Calculated properties

Calculations on NaCuHgSnSe4 [I-4, tetragonal] ((110) in-plane biaxial strain of -1.2%) with SevenNet-0 (machine-learned potential) yield an energy relative to the unstrained cell of 1.259 meV/atom and a mean in-plane stress, positive in tension of -0.564 GPa.
Calculations on Be2CdZn2S5 [R3m, rhombohedral] ((11-20) in-plane biaxial strain of +2%) with r2SCAN yield an energy relative to the unstrained cell of 7.090 meV/atom and a mean in-plane stress, positive in tension of 3.008 GPa.
Calculations on zinc blende InN ((110) in-plane biaxial strain of -3%) with SevenNet-l3i5 (machine-learned potential) yield an energy relative to the unstrained cell of 19.39 meV/atom and a mean in-plane stress, positive in tension of -6.378 GPa.
With SOGGA11, we obtain for InAl2B2N5 [Imm2, orthorhombic] (-3% uniaxial deformation along [001]) an energy relative to the unstrained cell of 8.429 meV/atom and a uniaxial stress, positive in tension of -9.441 GPa.